interstitial B diffusion along the Σ3 (112)[11̄0] symmetric tilt boundary of CsCl-type NiAl | PBEsol (remark: not checked against measurements) | migration energy barrier in the [11̄0] direction: 1.47 eV | migration energy barrier in the [111̄] direction: 1.75 eV | lowest-direction migration energy relative to bulk: 1.32 eV | migration barrier in the easiest direction minus the bulk's, plus the segregation energy: -0.50 eV
ordered Hf₀.₅Zr₀.₅O₂ [No. 7], Ta-Sr pair (Ta(Hf)–Sr(Hf)), polar orthorhombic phase, Hf and Zr in alternate (001) planes, charge -2, spin 1/2, about C1 symmetry, nucleus: Sr with 8 O at 2.26 to 3.08 Å, part of the defect, 3.52 Å from the atom with the most spin | DD-PBE0 on HSE06 geometries | atomic spin population (Voronoi partitioning): 0.000 electrons
As1 B1 [No. 216], under equibiaxial tensile strain in the (100) plane, relaxed along the normal | r²SCAN (remark: not checked against measurements) | ideal biaxial tensile strength σid (first peak in true stress): 30.1 GPa | biaxial ε_eng at σ_peak: 24 % | ideal biaxial strength normalised to the biaxial modulus (σ_max/M): 0.093
the aqueous cleavage of the Hf-O bond of Hf(OH)F2-OHf(OH)3 (a cluster model of HfO2) by H3PO4, 3 further explicit waters, etchant at 1 mol/L, a second alternative to the lowest path found, a path on which the metal first binds the new group | ωB97M-V/SMD//B3LYP-D4 (remark: this method missed its lab check; rough, as a constrained structure stands in for a saddle; the metal has fewer neighbors than in many solids, so may react far more easily than its film; the metal may hold too few waters; ωB97M-V's barriers on metals are below measured ones; forms with a further bridge, which can be much lower, were left out) | maximum Gibbs energy rise from the reactants or any minimum to a later transition state at 25 °C: 56.5 kJ mol⁻¹